First-principles data

DFT-HSE06 gives Ca4HfSi4O14·5H2O (space group P1) a calculated min. direct gap of 5.85 eV. r2SCAN+rVV10 gives PtAu2O5 (space group P21/m) a volume of 14.9 Å3/atom. DFT-PBEsol predicts that Ti4Mn4Al (space group Pmma) has a volume of 13.1 Å3/atom. DFT-r2SCAN gives VGaSi2 (space group Immm) a volume of 13.7 Å3/atom. PBEsol+DMFT at 600 K with a fixed double counting, paramagnetic gives Ti2CoPd5 (space group Cmcm) (double counting: fixed, bands: pbesol, kelvin: 600) an energy gap from paramagnetic DMFT of 0.0 eV, a ratio of the DMFT effective mass to the band mass of 1.68, a linear specific-heat coefficient γ (DMFT, per f.u.) of 19.0 mJ/(mol K²), a largest dynamically screened local magnetic moment along a single axis in the paramagnetic phase (DMFT) of 0.65 μB and a largest DMFT instantaneous on-site magnetic moment (z component) of 1.61 μB. DFT-r2SCAN gives Ti4CoIr (space group P4/nbm) a net magnetic moment μ of 0.00 Bohr magnetons per atom. r2SCAN+U+rVV10 predicts that CrSn2O6 (space group Pbcn) (remark: the magnetic order is undecided) has a highest magnetic moment on any atom of 1.73 μB, a saturation magnetization of 0.24 T and an energy advantage of parallel spin alignment over the best alternative arrangement of 1 meV per magnetic atom. DFT-r2SCAN gives Ni3Pd13Te2 (space group C2/m) a shear modulus G of 34 GPa and a Young's modulus (Y) of 95 GPa. DFT-r2SCAN predicts that Ca2Fe3IrGe4 (space group P1) has a volume of 17.3 Å3/atom. r2SCAN+U predicts that GdCu2O4 (space group C2/c) has a volume of 11.2 Å3/atom. r2SCAN+rVV10 predicts that BaY2Te4 (space group C2/m) has a bulk modulus B of 28 GPa. r2SCAN+rVV10 predicts that RePdP2 (space group Pmn21) has a volume of 14.4 Å3/atom. DFT-r2SCAN gives KSnN (space group P63mc) a net magnetic moment μ of 0.00 Bohr magnetons per atom. DFT-r2SCAN predicts that kappa-aluminum(III) oxide has a shear modulus G of 117 GPa and a Young's modulus (Y) of 298 GPa. Experimentally, Al2O3 (phase not stated) has a shear modulus of 152 GPa (ceramic, 298 K, 99.5% purity) and a Young's modulus of 400 GPa (bulk value). r2SCAN+U gives Fe2VO5 (space group Cmc21) a stabilization energy of the best altermagnetic state over the best non-altermagnetic state of -58.4 meV per magnetic atom. DFT-r2SCAN gives CaAl2C2 (space group P-3m1) a net magnetic moment μ of 0.00 Bohr magnetons per atom.